Bi2Al4O9 in Pbam, Cr substituting for Al (4-fold site), 1 in 8; PBEsol; net spin magnetic moment per cell: 3 μ_B; largest single-site spin moment (m_max): 2.255 μ_B
Au2Sn in I4/mmm, (110) surface, 13.1 Å film; LDA (remark: doubtful); DOS near EF (about ±0.2 eV): 0.352 states/eV per atom
TaCu5 in P4/mmm, (110) surface, 7.7 Å film; r²SCAN; mean NN distance: 2.481 angstrom; distance between the top and bottom atomic planes of the slab: 5.766 angstrom; shortest interatomic distance: 2.432 angstrom
CaCo2SiGe in I4mm, As on the Si site, 1 of 5 replaced; optB86b-vdW (remark: doubtful: it includes the strain energy of another functional's geometry); substitution energy E_sub: -0.04 eV
LaPt2Ge in Cmcm, (001) surface, slab thickness = 12.5 Å; SCAN+rVV10 (remark: doubtful: it includes the strain energy of another functional's geometry); surface energy σ: 1.28 J/m2
TiNb2SiGe5 in C2; r²SCAN; Ge–neighbour distance averaged over the 10 closest atoms: 2.771 angstrom; Si–neighbour distance averaged over the 10 closest atoms: 2.758 angstrom
Au5AgGa2 in I4/mcm, neutral vacancy on the Ga sublattice, 32-atom simulation cell, with respect to the elemental phases; MS-PBEl (remark: doubtful: it includes the strain energy of another functional's geometry); ΔEf: 0.36 eV
MgRuGa in I4mm; HSE06; calculated energy gap: 0.00 eV